## NbHf3C4 (P4/mmm)
PET-MAD-S 1.6 (machine-learned potential) results
bulk modulus B0: 233 GPa

## MoAs2 (C2/m), +0.8% biaxial strain in the (001) plane
PET-MAD-S 1.6 (machine-learned potential) results
E_strain: 1.769 meV/atom
mean biaxial stress (tension positive): 1.971 GPa

## SnGa2MgAs4 (I-42m)
LDA results
calculated energy band gap: 0.16 eV

## CuHg2AlSe2S2 (Fmm2)
GGA-PBEsol results
bulk modulus B0: 66 GPa